First-principles data

Task: estimate the HSE06 hybrid DFT result for Ti3HfAl2C2 (P3m1).
Answer: stiffness matrix element C33 290.7 GPa, stiffness matrix element C44 120.7 GPa, Poisson's ratio from the Hill-averaged bulk and shear moduli 0.174, longitudinal sound speed in the polycrystalline material 7.393 km s⁻¹, polycrystalline shear wave velocity 4.644 km s⁻¹ and θ_D from elastic constants 625.1 K

Task: estimate the DFT (PBEsol) result for Sc2GaAl (Pmma).
Answer: N(E) within ~0.2 eV of E_F 0.432 states/eV per atom, shear modulus (VRH average) 40.50 GPa, Young's modulus E in the Hill approximation 104.3 GPa, Poisson's ratio from the Hill-averaged bulk and shear moduli 0.288, longitudinal sound speed in the polycrystalline material 5.686 km s⁻¹ and polycrystalline shear wave velocity 3.104 km s⁻¹

Q: What does HSE03 give for gamma-CMo?
A: The N(E) within ~0.2 eV of E_F is 0.169 states/eV per atom and the ⟨v_F⟩ is 6.164 10⁵ m/s.

Task: estimate the WC result for Ba₂GeIn₃ (R-3m, #166).
Answer: N(E) within ~0.2 eV of E_F 0.448 states/eV per atom

Task: estimate the MACE-MPA-0+D3(BJ) (machine-learned potential) result for Pb2GaNbO6 (I4/m).
Answer: V/N 12.8 Å³ per atom

Q: What does rSCAN give for AlAuZr (F-43m, #216)?
A: The calculated direct band gap is 0.696 eV.

Task: estimate the AFQMC result for CuAu-ordered AlCuSe₂.
Answer: E_coh per atom 3.905 eV per atom

Task: estimate the HSE06 hybrid DFT result for ordered Cs₀.₅Rb₀.₅LiTe (P4mm, #99).
Answer: θ_D from elastic constants 160.8 K